First-principles data

Compound, Symmetry, Functional, Density of states at the Fermi level [per eV per atom]
LaCoRuSi₂, "I4̄m2, #119", r²SCAN, 0.56
Mg₃Ag, "Pmmn, #59", r²SCAN, 0.31
TaMnCo₄, "F4̄3m, #216", r²SCAN, 0.85
Y₃PdGa₃, "C2/m, #12", r²SCAN, 0.49
SrAg5Sn2, Immm, r²SCAN, 0.38
Sr₂ZnGa₂, "C2/m, #12", r²SCAN, 0.58
Sc3Mg2Al, P-3m1, r²SCAN, 0.86
Mn₄FeCo₃, "Immm, #71", r²SCAN, 0.25
La2Ir2Ga3, C2/m, r²SCAN, 0.55
Ca₂Bi, "P4/nmm, #129", r2SCAN+rVV10, 0.11
Pd₅Cu₂Au₅, "C2/m, #12", r²SCAN, 0.41
La₂NiPt₃As₄, "P4̄m2, #115", r²SCAN, 0.29
ScMg2Ag3, P4/mmm, r²SCAN, 0.47
MnV2Te6, C2/m, r2SCAN+rVV10, 0.46
Zn₆InGa₆, "Immm, #71", r²SCAN, 0.32
SbN₂Te₂, "C2/m, #12", r2SCAN+rVV10, 0.37
Ca₃Ag₂Ga₇, "R3̄m, #166", r²SCAN, 0.34
SrCu₂Sn₂, "C2/m, #12", r²SCAN, 0.37
WNi₂Ru, "P4/mmm, #123", r²SCAN, 0.63
Ba2RhPt4Sb3, P-4m2, r²SCAN, 0.58
CaLa, "P3̄m1, #164", r²SCAN, 0.84
La₃Mg₇Rh₄, "C2/m, #12", r²SCAN, 0.46
Au₃Bi₄, "C2/m, #12", r2SCAN+rVV10, 0.44
BaPtAs, "I4₁md, #109", r2SCAN+rVV10, 0.50
La₂GeTe, "R3̄m, #166", r2SCAN+rVV10, 0.085
CaCrNiP₂, "I4̄m2, #119", r²SCAN, 0.25
Ni2Si, Pmmn, r²SCAN, 0.36
SrLaCu2Sb2, P-3m1, r2SCAN+rVV10, 0.37
Ba₂PdAg₃Bi₄, "P4̄m2, #115", r2SCAN+rVV10, 0.44
Ca₈B₃N₈, "C2/m, #12", r²SCAN, 0.073
MgZnAl6, Amm2, r²SCAN, 0.36
Hf₂TiNi₄As₄, "Pm, #6", r²SCAN, 0.15